Relaxed structures from a DFT study of a kink in the step along [011] on the (100) surface of Al (Fm-3m); unreconstructed, from the vicinal (11 -2 1) surface with kinks 8.5 Å apart and terraces 10.4 Å wide

They can include metastable forms, forms that only their symmetry keeps from distorting, and reference structures, such as a clean host or a free molecule. Many lattices were held, and may come from another functional.

A slab (99 Al atoms), relaxed in PBEsol:
99
Lattice="8.983 0 0 1.7966 10.0833 0 0 0 29.5" pbc="T T F"
Al 6.199 7.372 6.132
Al 3.591 8.25 6.249
Al 9.916 9.108 6.397
Al 7.219 9.924 6.504
Al 2.717 0.749 6.691
Al 9.003 1.614 6.873
Al 6.302 2.474 7.034
Al 3.589 3.349 7.217
Al 0.881 4.231 7.386
Al 7.165 5.133 7.475
Al 4.419 5.97 7.712
Al 1.775 6.851 7.85
Al 8.132 7.749 8.097
Al 5.395 8.677 8.398
Al 2.699 9.543 8.559
Al 7.178 0.321 8.708
Al 4.498 1.206 8.863
Al 1.799 2.072 9.041
Al 8.084 2.946 9.212
Al 5.4 3.836 9.364
Al 2.675 4.698 9.558
Al 8.959 5.575 9.711
Al 6.272 6.448 9.878
Al 3.578 7.317 10.086
Al 9.895 8.198 10.269
Al 7.207 9.079 10.473
Al 4.495 9.992 10.686
Al 8.976 0.789 10.852
Al 6.282 1.662 11.021
Al 3.599 2.544 11.187
Al 0.902 3.419 11.369
Al 7.192 4.303 11.532
Al 4.497 5.177 11.704
Al 1.793 6.052 11.886
Al 8.086 6.933 12.058
Al 5.39 7.814 12.247
Al 2.696 8.697 12.433
Al 8.989 9.581 12.616
Al 4.498 0.392 12.806
Al 1.798 1.283 12.99
Al 8.079 2.164 13.166
Al 5.388 3.044 13.338
Al 2.697 3.925 13.512
Al 8.982 4.8 13.684
Al 6.288 5.68 13.852
Al 3.593 6.554 14.031
Al 9.88 7.431 14.206
Al 7.185 8.316 14.386
Al 4.492 9.195 14.561
Al 0 0 14.75
Al 6.288 0.888 14.939
Al 3.595 1.768 15.114
Al 0.899 2.652 15.294
Al 7.186 3.529 15.469
Al 4.492 4.404 15.648
Al 1.798 5.283 15.816
Al 8.082 6.159 15.988
Al 5.391 7.04 16.162
Al 2.7 7.92 16.334
Al 8.982 8.8 16.51
Al 6.281 9.692 16.694
Al 1.79 0.503 16.884
Al 8.084 1.386 17.067
Al 5.389 2.269 17.253
Al 2.694 3.15 17.442
Al 8.986 4.031 17.614
Al 6.283 4.906 17.796
Al 3.587 5.78 17.968
Al 9.877 6.665 18.131
Al 7.18 7.539 18.313
Al 4.498 8.422 18.479
Al 1.804 9.295 18.648
Al 6.285 0.091 18.814
Al 3.572 1.005 19.027
Al 0.884 1.885 19.231
Al 7.202 2.767 19.414
Al 4.507 3.635 19.622
Al 1.82 4.509 19.789
Al 8.105 5.385 19.942
Al 5.38 6.248 20.136
Al 2.695 7.138 20.288
Al 8.981 8.011 20.459
Al 6.282 8.878 20.637
Al 3.602 9.762 20.792
Al 8.081 0.54 20.941
Al 5.384 1.407 21.102
Al 2.648 2.334 21.403
Al 9.005 3.232 21.65
Al 6.36 4.113 21.788
Al 3.614 4.95 22.025
Al 9.899 5.852 22.114
Al 7.19 6.735 22.283
Al 4.478 7.609 22.466
Al 1.777 8.469 22.627
Al 8.062 9.334 22.809
Al 3.561 0.16 22.996
Al 0.863 0.975 23.103
Al 7.188 1.834 23.251
Al 4.58 2.711 23.368

A slab (22 Al atoms), relaxed in PBEsol:
22
Lattice="2.8407 0 0 1.4203 10.1432 0 0 0 23.8" pbc="T T F"
Al 1.42 1.312 6.054
Al 1.42 4.046 6.536
Al 1.42 6.794 7.097
Al 1.42 9.546 7.556
Al 2.841 2.233 8.301
Al 2.841 4.996 8.806
Al 2.841 7.767 9.362
Al 1.42 0.37 9.887
Al 1.42 3.177 10.522
Al 1.42 5.96 11.035
Al 1.42 8.763 11.625
Al 2.841 1.381 12.175
Al 2.841 4.183 12.765
Al 2.841 6.967 13.278
Al 2.841 9.774 13.913
Al 1.42 2.376 14.438
Al 1.42 5.147 14.994
Al 1.42 7.91 15.499
Al 2.841 0.597 16.244
Al 2.841 3.349 16.703
Al 2.841 6.097 17.264
Al 2.841 8.831 17.746

A slab (68 Al atoms), relaxed in PBEsol:
68
Lattice="8.983 0 0 1.7966 10.0833 0 0 0 24" pbc="T T F"
Al 5.762 0.873 6.107
Al 3.157 1.741 6.255
Al 0.493 2.587 6.407
Al 6.773 3.422 6.514
Al 4.079 4.333 6.708
Al 1.373 5.187 6.88
Al 7.657 6.054 7.035
Al 4.95 6.935 7.219
Al 2.24 7.809 7.388
Al 8.518 8.714 7.474
Al 5.786 9.552 7.717
Al 1.334 0.339 7.865
Al 7.679 1.237 8.097
Al 4.961 2.158 8.394
Al 2.257 3.033 8.568
Al 8.527 3.899 8.711
Al 5.847 4.783 8.871
Al 3.149 5.654 9.046
Al 9.433 6.525 9.214
Al 6.75 7.415 9.373
Al 4.033 8.275 9.57
Al 10.32 9.153 9.716
Al 7.628 10.025 9.894
Al 3.136 0.808 10.099
Al 0.463 1.688 10.277
Al 6.755 2.565 10.473
Al 4.051 3.477 10.685
Al 1.343 4.355 10.845
Al 7.625 5.23 11.012
Al 4.938 6.119 11.183
Al 2.248 7.001 11.372
Al 8.544 7.887 11.539
Al 5.847 8.77 11.725
Al 3.143 9.644 11.915
Al 7.636 0.439 12.085
Al 4.932 1.314 12.275
Al 2.235 2.196 12.461
Al 8.532 3.082 12.628
Al 5.842 3.964 12.817
Al 3.155 4.853 12.988
Al 9.436 5.729 13.155
Al 6.729 6.607 13.315
Al 4.024 7.518 13.527
Al 10.316 8.395 13.723
Al 7.644 9.275 13.901
Al 3.151 0.058 14.106
Al 0.46 0.93 14.284
Al 6.746 1.808 14.43
Al 4.029 2.668 14.627
Al 1.346 3.558 14.786
Al 7.631 4.429 14.954
Al 4.933 5.3 15.129
Al 2.252 6.185 15.289
Al 8.523 7.051 15.432
Al 5.818 7.925 15.606
Al 3.1 8.846 15.903
Al 9.446 9.744 16.135
Al 4.993 0.531 16.283
Al 2.262 1.37 16.526
Al 8.539 2.275 16.612
Al 5.829 3.148 16.781
Al 3.122 4.029 16.965
Al 9.407 4.897 17.12
Al 6.7 5.75 17.292
Al 4.006 6.662 17.486
Al 10.287 7.497 17.593
Al 7.623 8.342 17.745
Al 5.017 9.211 17.893
